Computed values

Task: estimate the PET-MAD-S 1.6+D3(BJ) (machine-learned potential) result for Rb2NaAgTiSe4 in C222.
Answer: energy of formation -1.24 eV per atom

Q: What does DFT-LDA give for MgAg2SnSe4 in I-4 (remark: doubtful: it includes the strain energy of another functional's geometry)?
A: The energy of formation is -0.43 eV per atom.

Q: What does r²SCAN give for BaCuGe3 in I4mm?
A: The energy of formation is -0.37 eV per atom.

Q: What does r2SCAN+D3(BJ) give for CSe2 in Pa-3?
A: The energy of formation is 0.66 eV per atom.

Q: What does r²SCAN give for Ta2WSi6 in C222?
A: The energy of formation is -0.38 eV per atom.

Task: estimate the DFT-LDA result for IrNiCu4 in P4/mmm.
Answer: energy of formation 0.10 eV per atom

Task: estimate the vdW-DF-cx result for AuCuAg in P3m1.
Answer: energy of formation 0.03 eV per atom

Q: What does PET-OMAD-S (machine-learned potential) give for Zr2RuPd in Fm-3m?
A: The energy of formation is -0.58 eV per atom.

Q: What does r²SCAN give for Fr2Tl3InCl6 in Amm2?
A: The energy of formation is -1.44 eV per atom.

Q: What does N12 give for Sc2HfZnN in P4/mmm?
A: The energy of formation is -0.85 eV per atom.

Q: What does vdW-DF2 give for Rb3PSe4 in I-43m?
A: The energy of formation is -0.98 eV per atom.

Task: estimate the MS2 result for YRhCuSi2 in I-4m2.
Answer: energy of formation -0.72 eV per atom

Q: What does DFT-LDA give for AlIn3O4F4 in P3m1?
A: The energy of formation is -2.42 eV per atom.

Task: estimate the HSE result for V2Al3 in C2/m.
Answer: energy of formation -0.33 eV per atom

Q: What does RPA@r2SCAN give for TeSe2 in C2?
A: The energy of formation is -0.01 eV per atom.

Q: What does PET-OMat-S (machine-learned potential) give for CaPd2P4 in I4/mmm?
A: The energy of formation is -0.56 eV per atom.

Task: estimate the PET-OMAD-S (machine-learned potential) result for CdGa3 in P4/mmm.
Answer: energy of formation 0.05 eV per atom

Task: estimate the r²SCAN result for Sn2Si3 in Cm.
Answer: energy of formation 0.14 eV per atom

Task: estimate the MACE-MPA-0 (machine-learned potential) result for Cu2ZrAs2 in P-3m1.
Answer: energy of formation -0.47 eV per atom

Task: estimate the OFR2 result for BaYB2O6 in R-3.
Answer: energy of formation -2.76 eV per atom

Q: What does MACE-MPA-0 (machine-learned potential) give for Mg2Zn3O5 in Cm?
A: The energy of formation is -2.05 eV per atom.

Q: What does DFT-LDA give for Sn3S4Se2 in C2/m?
A: The energy of formation is -0.43 eV per atom.

Task: estimate the r2SCAN+SOC result for MgGaAlSeS2Te in P1.
Answer: energy of formation -1.03 eV per atom

Task: estimate the mBEEF result for Mg2BiAsO6 in Cmcm.
Answer: energy of formation -2.13 eV per atom

Q: What does WC give for Sr4Te2BrCl3 in Cm (remark: doubtful: it includes the strain energy of another functional's geometry)?
A: The energy of formation is -2.17 eV per atom.

Task: estimate the GGA-PBEsol result for AuCu5Sn2 in I4/mmm.
Answer: energy of formation 0.02 eV per atom

Task: estimate the GGA-PBEsol result for Y6AlGaC2 in Fm-3m.
Answer: energy of formation -0.49 eV per atom

Task: estimate the DFT-LDA result for CsMg2Cd2P3 in R-3m.
Answer: energy of formation -0.47 eV per atom

Task: estimate the vdW-DF-cx result for Na2NiO2 in R-3m (remark: doubtful: it includes the strain energy of another functional's geometry).
Answer: energy of formation -0.96 eV per atom

Task: estimate the r²SCAN result for K2AgAs in Cmcm.
Answer: energy of formation -0.50 eV per atom

Q: What does GGA-PBEsol give for HfZr2O3 in P-62c?
A: The energy of formation is -2.74 eV per atom.

Q: What does RPA@r2SCAN give for WTaS3Se in P3m1?
A: The energy of formation is -0.85 eV per atom.